formula & case & theory & remark & result \\
\hline
a free-standing (110) film of 8 cation layers cut from monoclinic (P21/c) Hf0.5Zr0.5O2 & Hf and Zr in alternate planes, with 1 HF taken up on each face per 38 Å² cell & r2SCAN+rVV10 & not checked against measurements; sensitive to the arrangement of H & mean Bader charge of the cations in cation layer 1 from the higher-vacuum-level face 2.64 e; mean Bader charge of the cations in cation layer 2 from the higher-vacuum-level face 2.67 e; mean Bader charge of the cations in cation layer 3 from the higher-vacuum-level face 2.66 e; mean Bader charge of the cations in cation layer 4 from the higher-vacuum-level face 2.66 e; mean Bader charge of the cations in cation layer 5 from the higher-vacuum-level face 2.66 e; mean Bader charge of the cations in cation layer 6 from the higher-vacuum-level face 2.66 e \\
substrate-free cubic CeO2 film (Fm-3m fluorite phase, (100) orientation, 6 cation layers) & in-plane lattice relaxed, with areas as cut, bare & r2SCAN+rVV10 & not checked against measurements & average net cation charge from Bader analysis in cation layer 1 from the surface, mean of both surfaces 2.33 e; average net cation charge from Bader analysis in cation layer 2 from the surface, mean of both surfaces 2.38 e; average net cation charge from Bader analysis in cation layer 3 from the surface, mean of both surfaces 2.38 e \\
free-standing La2O3 (01-11) thin film of 6 cation layers (hexagonal, P-3m1) & indexed on a 3.9 × 3.9 × 6.1 Å cell, 2×1 cell, with 3 × (O replaced by 2 F) on each face per 55 Å² cell & r2SCAN+rVV10 & not checked against measurements & average net cation charge from Bader analysis in cation layer 1 from the surface, mean of both surfaces 2.19 e; average net cation charge from Bader analysis in cation layer 2 from the surface, mean of both surfaces 2.11 e; average net cation charge from Bader analysis in cation layer 3 from the surface, mean of both surfaces 2.08 e \\
unsupported (100) nanosheet comprising 8 cationic layers of t-ZrO2 (P42/nmc) & indexed on a 3.6 × 3.6 × 5.2 Å cell, with 1 NH3 taken up on each face per 37 Å² cell & r2SCAN+rVV10 & not checked against measurements; it may have no barrier to the lower form; only metastable & average net cation charge from Bader analysis in cation layer 1 from the surface, mean of both surfaces 2.62 e; average net cation charge from Bader analysis in cation layer 2 from the surface, mean of both surfaces 2.69 e; average net cation charge from Bader analysis in cation layer 3 from the surface, mean of both surfaces 2.68 e; average net cation charge from Bader analysis in cation layer 4 from the surface, mean of both surfaces 2.69 e \\